DFT results

compound & symmetry & case & experimental value & theory & result \\
\hline
Mn2CoNi & P4/mmm & (110) surface, 8.1 Å film & - & DFT (PBE) & density of states within about 0.2 eV of the Fermi level 1.089 states/eV per atom; spin polarisation near the Fermi level 34.13 %; largest spin moment on one atom 3.541 μB \\
rock-salt VC & Fm-3m & (001) surface, 8.2 Å film & bulk VC (NaCl type, Fm-3m): band gap = 0 eV (a metal, no gap) & DFT (PBEsol) & calculated band gap 0.00 eV \\